DFT results

crystal & functional & ideal work of separation (W$_{sep}$) [J m-2] & closest atomic contact across the interface [Å] & contact potential [eV] \\
\hline
I4/mmm Hf3Te2(001) on Fm-3m Au(100) & r2SCAN+rVV10 & 0.773 & 2.82 & -1.11 \\
tetragonal Zr$_2$Si (001) deposited on rhombohedral PdCoO$_2$ (0001), lattice match 3 & r2SCAN+rVV10 & 5.90 & 2.02 & -3.89 \\